Calculated properties

tetragonal SrRh$_{2}$Sn$_{2}$ [P4/nmm]
functional: PET-OMAD-S (machine-learned potential)
softest optical mode frequency at q = 0 (negative if unstable): 40.63 cm⁻¹

tetragonal Au$_{12}$Ag$_{3}$Cu [P4/mmm]
functional: r²SCAN+SOC
density of states N(E) averaged over approximately E$_{F}$ ± 0.4 eV: 0.285 states/eV per atom

tetragonal Hf$_{3}$Cu(110) slab [P4/mmm], thickness t = 4.4 Å
functional: r2SCAN
density of states N(E) averaged over approximately E$_{F}$ ± 0.2 eV: 0.862 states/eV per atom

orthorhombic PtAu$_{4}$Ag [Cmc2$_{1}$]
functional: HSE06
density of states N(E) averaged over approximately E$_{F}$ ± 0.4 eV: 0.278 states/eV per atom

Sc$_{3}$Ga, (10$\bar{1}$0)-oriented slab, thickness ~11 Å, Ti replacing the outermost Sc atoms
functional: HSE12s
computed E$_{gap}$: 0.00 eV

Cs2CaCdI6 [P-3m1], (10-10) surface, 21.4 Å film
functional: PBEsol+D3(BJ)
VBM depth below vacuum: 5.52 eV

monoclinic ZrTiN [C2/m], $\mathrm{V_{N}}^{0}$ center, 36-atom host supercell
functional: HSE06
density of states N(E) averaged over approximately E$_{F}$ ± 0.4 eV: 0.498 states/eV per atom

Pd2P [Fm-3m], (111) surface, 16.3 Å film
functional: PET-OMat-S (machine-learned potential)
surface formation energy: 0.59 J/m^2

trigonal Sc$_{3}$Ir$_{2}$Ni [P$\bar{3}$m1]
functional: HSE06
density of states N(E) averaged over approximately E$_{F}$ ± 0.4 eV: 0.384 states/eV per atom

rhombohedral Bi$_{2}$Sb$_{2}$S$_{3}$ [R$\bar{3}$m], $\mathrm{V_{S}}^{0}$ center (6-fold site), 28-atom supercell, elemental reference states
functional: SG4
remark: doubtful: it includes the strain energy of another functional's geometry
formation enthalpy: 2.04 eV

triclinic InGaAl4P6 [P1, triclinic]
functional: HSE06
calculated density: 3.121 g/cc
mean NN distance: 2.375 Å
lattice parameter a: 6.779 Å
b-axis length: 6.778 Å
c-axis length: 6.782 Å
In–neighbour distance averaged over the 4 closest atoms: 2.523 Å

tetradymite-type Sb2SeTe2 [R-3m], Si substituting for Te, 1 in 14
functional: HSE06+D3(BJ)
remark: doubtful: it includes the strain energy of another functional's geometry
energy of substitution: 1.87 eV

cubic MgNbOsGa(110) slab [F$\bar{4}$3m], thickness t = 15.5 Å
functional: MS1
work function: 4.18 eV

ScRhCu2 [I4/mmm]
functional: LDA+SOC
computed E$_{gap}$: 0.00 eV

rhombohedral MnIn$_{2}$SnO$_{6}$ [R3], $\mathrm{V_{Mn}}^{0}$ center, 40-atom host supercell
functional: HSE06
density of states N(E) averaged over approximately E$_{F}$ ± 0.4 eV: 0.094 states/eV per atom
spin polarisation near the Fermi level: 99.71 %
M$_{tot}$ per cell: 13 μ_B
maximum atom-resolved spin moment: 3.944 μ_B

cubic CsVN$_{2}$ [Fd$\bar{3}$m], $\mathrm{Ta_{V}}$ center, 1-in-8 replacement
functional: DSH
computed largest eigenvalue gap in the neighborhood of the Fermi level: 1.443 eV
computed energy gap between occupied and unoccupied states: 1.443 eV

tetragonal Sr$_{2}$Ag$_{3}$ZnAl$_{4}$ [P$\bar{4}$m2]
functional: PET-OMAD-S (machine-learned potential)
formation energy: -0.26 eV atom⁻¹

Na4HF3 [Pm-3m]
functional: r2SCAN
lattice parameter a: 4.630 Å

monoclinic Ta$_{2}$Mo$_{2}$WCrN$_{6}$ [Cm]
functional: PET-OMat-S (machine-learned potential)
shear sound speed (polycrystalline): 4.139 km s⁻¹
elastic-constant Debye temperature T$_{D}$: 633.2 K

monoclinic ordered MgSn$_{0.5}$Si$_{0.5}$N$_{2}$ [P2$_{1}$], $\mathrm{V_{N}}^{0}$ center (site 1 of 4), 32-atom host supercell
functional: HSE06
mean radial shift ⟨Δr⟩ of the defect's first neighbours (negative if inward): -0.030 Å
maximum host-atom displacement Δr$_{max}$: 0.172 Å

trigonal Pt$_{2}$Al$_{3}$ [P$\bar{3}$m1], $\mathrm{W_{Pt}}$ center, 1-in-18 replacement
functional: r²SCAN-L
remark: doubtful: it includes the strain energy of another functional's geometry
energy of substitution: 4.19 eV

PuIr2Si2 [P4/nmm], (100) surface, 8.2 Å film
functional: PBEsol
remark: not the ground state
mean NN distance: 2.506 Å
extent of the slab's atomic coordinates along the surface normal: 6.304 Å
closest atom–atom distance: 2.359 Å

tetragonal Cr$_{5}$Al(110) slab [P4/mmm], thickness t = 8.1 Å
functional: r2SCAN
remark: doubtful
computed E$_{gap}$: 0.00 eV

trigonal Hf$_{2}$ZrSnSe$_{8}$ [P3m1], $\mathrm{In_{Sn}}$ center, 1-in-4 replacement
functional: rVV10
remark: doubtful: the moment doesn't fit the electron count, so bands are partly filled on this k-mesh
computed largest eigenvalue gap in the neighborhood of the Fermi level: 0.263 eV
computed energy gap between occupied and unoccupied states: 0.000 eV

rhombohedral Ge$_{13}$Si [R3], $\mathrm{Sn_{Ge}}$ center (site 5 of 5), 1-in-52 replacement
functional: HSE06
energy of substitution: 0.30 eV

Fe2Pt3 [Fdd2], neutral Pt vacancy (site 1 of 2), 30-atom cell
functional: r2SCAN
density of states N(E) averaged over approximately E$_{F}$ ± 0.4 eV: 0.651 states/eV per atom
spin polarisation near the Fermi level: -51.11 %
M$_{tot}$ per cell: 46.12 μ_B
maximum atom-resolved spin moment: 3.429 μ_B

TiMo2NbTe4Se4 [Pm]
functional: rev-vdW-DF2
computed E$_{gap}$: 0.00 eV

VHf3NbC5, (010) film, about 9 Å thick (on the ordered crystal's own axes), with Ta for the outermost Nb
functional: r2SCAN
work function: 3.74 eV

monoclinic ordered PbS$_{0.75}$Se$_{0.125}$Te$_{0.125}$ [P2/m], $\mathrm{Sn_{Pb}}$ center (site 3 of 4), 1-in-16 replacement
functional: N12
remark: doubtful: it includes the strain energy of another functional's geometry
energy of substitution: 0.19 eV

orthorhombic strontium zinc oxide(010) slab [Pnma], thickness t = 5.0 Å
functional: r2SCAN
electron affinity χ: 2.59 eV

rhombohedral MgGa$_{5}$ [R32]
functional: HSE06
density of states N(E) averaged over approximately E$_{F}$ ± 0.4 eV: 0.341 states/eV per atom

tetragonal Na$_{2}$AgCl$_{3}$(100) slab [I4/mmm], thickness t = 7.8 Å
functional: AM05
VBM depth below vacuum: 5.11 eV